Q: What does DD-PBE0 on HSE06 geometries give for a defect pair of substitutional magnesium and substitutional beryllium in C (Fd-3m) (charge -1, spin 1/2, about Cs symmetry, nucleus: C with 4 C at 1.49 to 1.55 Å, 1.49 Å from the atom with the most spin)?
A: The isotropic ¹³C hyperfine coupling a is -15.7 MHz, the axial ¹³C hyperfine coupling b (A∥ = a + 2b) is 1.00 MHz and the net spin on the atom (in its Voronoi cell) is -0.003 electrons.

Task: estimate the r2SCAN on HSE06 geometries result for a defect pair of a vacant oxygen site and carbon incorporated on the oxygen sublattice in o-HfO2 (Pca21) (charge +3, spin 1/2, on the O site with 3 Hf at a mean 2.10 Å and the O site with 4 Hf at a mean 2.18 Å, about C1 symmetry, nucleus: O with 1 C at 1.40 Å and 3 Hf at 2.07 to 2.61 Å, 1.4 Å from the atom with the most spin) (remark: the electron may be partly the host's own).
Answer: quadrupole coupling eQVzz/h of ¹⁷O -7.10 MHz and net spin on the atom (in its Voronoi cell) 0.103 electrons

Task: estimate the DD-r2SCAN result for a defect pair of nitrogen incorporated on the oxygen sublattice and lanthanum incorporated on the zirconium sublattice in HfZrO4 (Pc) (an ordered alloy, in its lowest form at each charge) (remark: not checked against measurements).
Answer: lowest principal value of the elastic dipole (positive if it expands the crystal) (charge +2, Fermi level at the valence band top) 18.8 eV, middle principal value of the elastic dipole (positive if it expands the crystal) (charge +2, Fermi level at the valence band top) 24.6 eV and highest principal value of the elastic dipole (positive if it expands the crystal) (charge +2, Fermi level at the valence band top) 33.0 eV

Task: estimate the r2SCAN result for As substituting for Si at the Σ3 (111)[1-10] symmetric tilt grain boundary in diamond-cubic Si (charge +1, one solute atom per 1.16 nm²) (remark: not checked against measurements; no finite-size charge correction).
Answer: segregation energy from a substitutional site in bulk Si (negative if bound) (most stable site) -0.02 eV

Q: What does HSE06 give for a defect pair of a vacant nitrogen site and carbon incorporated on the silicon sublattice in β-Si3N4 (P63/m) (on the N site with 3 Si neighbours at a mean 1.74 Å, net spin 0 μB at charge -1 and 1 μB at charge -2, in a metastable form at charge -1)?
A: The transition level above valence band (-1/-2) is 3.83 eV and the transition level below conduction band (-1/-2) is 1.94 eV.

Task: estimate the RPBE result for Sb 6-atom cluster supported on TiN(111) with a complete F layer occupying the next layer of N sites (lowest form found, unreacted with the surface) (remark: the same calculation in r2SCAN+rVV10 missed its lab check; an idealized termination).
Answer: binding energy per atom against free atoms (positive if bound) 2.06 eV, energy to split into adsorbed clusters of 4 and 2 atoms 0.94 eV and energy to split into adsorbed clusters of 3 and 3 atoms 2.44 eV

Q: What does HSE06 give for the monoclinic P21/c polymorph of HfO2 doped with yttrium (6.25% of metal sites, each cation plane normal to the polar phase's b axis filled before the adjacent one is started) and compensated by oxygen vacancies (1.56% of oxygen sites) (stress-free, Hf30Y2O63 cell) (remark: not checked against measurements)?
A: The mean optical permittivity is 4.21.

Task: estimate the PBEsol + non-self-consistent spin-orbit coupling on rescaled r2SCAN geometries result for a substrate-free layer, 0.84 nm thick, parallel to the (110) plane of ZrSi2 (Cmcm) (14 atomic layers, both faces Si-terminated and cut 0.37 Å above the next Si layer, 300 K, current along [1-10]) (remark: not checked against measurements).
Answer: ballistic conductance per width (Fermi level shifted by -0.2 eV) 3.28 G₀/nm, ballistic conductance per width (Fermi level shifted by -0.1 eV) 3.30 G₀/nm, ballistic conductance per width (Fermi level shifted by +0.1 eV) 2.69 G₀/nm and ballistic conductance per width (Fermi level shifted by +0.2 eV) 2.13 G₀/nm

Task: estimate the LDA result for strontium and niobium co-doped HfO2, antipolar orthorhombic phase (Pbca), at 3.12% and 6.25% of cation sites, respectively (stress-free, one quasi-random Hf29Nb2SrO64 cell) (remark: not checked against measurements).
Answer: shortest edge of the pseudocubic cell 4.957 Å, middle edge of the pseudocubic cell 5.011 Å and longest edge of the pseudocubic cell 5.183 Å

Q: What does r2SCAN give for an O atom (bonded to 4 Zn; 2.80 Å from the defect) at an O vacancy holding one H (charge +1; as H on metal; the missing O was bonded to 1 In, 1 Ga and 2 Zn; nearest metals Ga at 1.8 Å, Zn at 2.0 Å, In at 2.5 Å, Zn at 2.6 Å and Ga at 3.2 Å) in In-Ga-Zn oxide (amorphous, 1:1:4 metal atomic ratio) (remark: not checked against measurements; a learned potential made the glass; without the cell's charged background, about 0.2 eV higher per unit of positive charge; with the core hole its sign may differ)?
A: The initial-state O 1s binding-energy shift (relative to its element's mean in the defect-free film) is 0.24 eV and the initial-state O 1s binding-energy shift (relative to the same atom without the defect) is 0.30 eV.

Task: estimate the RPBE result for Co (P63/mmc) (in tension along [10-10], other stresses relaxed) (remark: the same calculation in PBEsol missed its lab check; in PBEsol an instability sets in before the peak).
Answer: ideal tensile strength (first peak of the true stress) 24.7 GPa

Q: What does DD-r2SCAN give for a defect pair of magnesium incorporated on the gallium sublattice and beryllium incorporated on the gallium sublattice in hexagonal GaN (net spin 1 μB at charge +1 and 0 μB at charge 0) (remark: one charge is never the lowest (negative U); the spin is unsure)?
A: The mass-weighted displacement ΔQ between the charge states (+1/0) is 2.04 amu^½ Å and the largest displacement of an atom between the charge states (+1/0) is 0.19 Å.

Q: What does dielectric-dependent range-separated hybrid r2SCAN give for P substitutional at the Mo site of freestanding single-layer 2H-MoS2 (remark: such values missed their lab check)?
A: The transition level above valence band (+1/0) is 0.61 eV, the transition level below conduction band (+1/0) is 2.14 eV, the transition level relative to the vacuum level (+1/0) is -6.05 eV, the transition level above valence band (0/-1) is 1.52 eV, the transition level below conduction band (0/-1) is 1.23 eV and the transition level relative to the vacuum level (0/-1) is -5.14 eV.

Q: What does HSE06 at r2SCAN's lattice give for B on Mg's site next to Sc on Mg's site in MgO (Fm-3m) (charge 0, C1 symmetry)?
A: The mean distance from B to 2 O neighbours (for the defect's B) is 1.472 Å.

Task: estimate the r2SCAN result for a defect pair of a vacant carbon site and phosphorus incorporated on the carbon sublattice in 4H-SiC (P63mc) (on the hexagonal site of C and the hexagonal site of C, net spin 1 μB at charge 0 and 0 μB at charge -1) (remark: one charge is never the lowest (negative U)).
Answer: mass-weighted displacement ΔQ between the charge states (0/-1) 2.64 amu^½ Å and largest displacement of an atom between the charge states (0/-1) 0.44 Å

Q: What does RPBE//r2SCAN+rVV10 give for the ligand transfer F* + AlCl2(CH3) → Cl* + AlFCl(CH3), which hands Cl to a top Li atom (originally bonded to 5 F) on LiF(100) (1.18 nm² cell) (remark: not checked against measurements)?
A: The adsorption energy before reaction (negative if bound) is -0.73 eV, the reaction energy (from the separated reactants to the separated products) is 0.22 eV, the reaction energy (from the separated reactants to the adsorbed products, before desorption) is -0.45 eV and the desorption energy of the gaseous product is 0.67 eV.